Computed values

r2SCAN+rVV10 with HSE06 band edges run on cubic PtP2(100)/tetragonal InGaAs2(001) [zincblende (100)] finished: hole barrier from PtP2 into InGaAs2 = 0.114 eV, electron barrier from InGaAs2 into PtP2 = 1.31 eV
r2SCAN+rVV10 run on P-3m1 SiTe2(0001) on Pm-3n V3Ge(111) finished: work of interfacial separation = 3.08 J/m², shortest interatomic distance across the interface = 2.67 Å, CPD = 1.30 eV
r2SCAN+rVV10 run on Fm-3m RbF(100) on Fd-3m Si(100), fit 2 finished: shortest interatomic distance across the interface = 1.71 Å, interface dipole Δ = -2.46 eV
r2SCAN+rVV10 with HSE06 band edges run on cubic HfN(100) deposited on orthorhombic RuGa2(010) (remark: this method failed a lab check: a barrier's change between two metals on one substrate) finished: φ_Bn = 0.801 eV, φ_Bp = -0.212 eV
r2SCAN+rVV10 run on monolayer MgBr2 stacked on monolayer MgPSe3 finished: areal binding energy = 10.2 meV Å⁻², vdW gap width = 3.59 Å, interface dipole Δ = -0.0525 eV
r2SCAN+rVV10 with HSE06 band edges run on hexagonal BaAl2O4(0001)/orthorhombic BaCO3(100) finished: hole barrier from BaAl2O4 into BaCO3 = -0.00280 eV, electron barrier from BaCO3 into BaAl2O4 = -0.633 eV
r2SCAN+rVV10 run on P42/mnm MgF2(110) on P63mc CdS(10-10) finished: work of interfacial separation = 0.793 J/m², shortest interatomic distance across the interface = 2.29 Å, interface dipole Δ = 0.268 eV
r2SCAN+rVV10 run on Pm-3m TiRe(110) on I-42d AgInSe2(110) (remark: this method failed a lab check: work of separation) finished: work of interfacial separation = 2.28 J/m²